silicon (Si) in Fd-3m, recoiling Si atom, E_PKA = 20.6 eV, one run, T = 0 K, 144 atoms, CN = 4 (Si), initial velocity along [0.72 1 0.27], 24° off the PKA→bonded neighbor vector, impact parameter b = 1.0 Å to Si 2.1 Å ahead | r2SCAN molecular dynamics | recoil atom kinetic energy after 3.82 fs: 18.82 eV | recoil atom kinetic energy after 4.81 fs: 17.65 eV | recoil atom kinetic energy after 8.03 fs: 12.09 eV | recoil atom kinetic energy after 12.13 fs: 7.14 eV | recoil atom kinetic energy after 16.86 fs: 6.56 eV | recoil atom kinetic energy after 24.34 fs: 5.45 eV
silicon carbide (SiC) in P6_3mc, recoiling Si atom, 4H polytype, PKA on one of the inequivalent sites with 4 C nearest neighbors, 192-atom supercell at 0 K, recoil along [0.83 -1 0.17 -0.06], 51° from the direction to a bonded neighbor, impact parameter 0.6 Å with the C atom 3.6 Å ahead, single trajectory at a PKA energy of 51.4 eV | r2SCAN molecular dynamics | recoil atom kinetic energy after 3.6 fs: 46.87 eV | recoil atom kinetic energy after 4.82 fs: 44.46 eV | recoil atom kinetic energy after 7.34 fs: 39.89 eV | recoil atom kinetic energy after 11.4 fs: 28.51 eV | recoil atom kinetic energy after 16.18 fs: 8.89 eV | recoil atom kinetic energy after 24.53 fs: 1.32 eV
aluminum oxide (Al2O3), recoiling Al atom, corundum, PKA CN = 6 (O), N = 190 atoms, T = 0 K, impulse ~3° off [10-10] and 37° off a PKA→ligand vector, impact parameter b = 0.6 Å for the Al atom 2.7 Å ahead, one MD run with E_PKA = 88.7 eV | r2SCAN molecular dynamics | recoil atom kinetic energy after 3.13 fs: 79.11 eV | recoil atom kinetic energy after 4.98 fs: 64.99 eV | recoil atom kinetic energy after 7.53 fs: 45.23 eV | recoil atom kinetic energy after 10.54 fs: 22.84 eV | recoil atom kinetic energy after 16.41 fs: 1.78 eV | recoil atom kinetic energy after 24.19 fs: 0.14 eV
GaAs in F-43m, recoiling As atom, bonded to 4 Ga, 144-atom cell at 0 K, kicked about 3° off [-1-1-1], 3° from pointing at a bonded neighbour, on a line that passes 0.1 Å from the Ga atom 2.5 Å ahead, one trajectory after a recoil of 10.9 eV | r2SCAN molecular dynamics | recoil atom kinetic energy after 7.31 fs: 9.70 eV | recoil atom kinetic energy after 9.56 fs: 8.66 eV | recoil atom kinetic energy after 11.94 fs: 7.17 eV | recoil atom kinetic energy after 17.64 fs: 2.82 eV | recoil atom kinetic energy after 27.71 fs: 0.05 eV | recoil atom kinetic energy after 40.23 fs: 0.55 eV
silicon nitride (Si3N4), recoiling N atom, β-Si3N4, PKA on a threefold axis and bonded to 3 Si, 182-atom supercell, 0 K, recoil away from one neighbor and ~3° off that bond axis, 58° from the direction to a bonded neighbor, 92° from the c axis, impact parameter 1.2 Å with the N atom 2.5 Å ahead, single trajectory, PKA energy 17.2 eV | r2SCAN molecular dynamics | recoil atom kinetic energy after 2.98 fs: 14.60 eV | recoil atom kinetic energy after 3.78 fs: 13.51 eV | recoil atom kinetic energy after 5.46 fs: 11.33 eV | recoil atom kinetic energy after 8.29 fs: 8.69 eV | recoil atom kinetic energy after 11.5 fs: 6.84 eV | recoil atom kinetic energy after 17.7 fs: 4.44 eV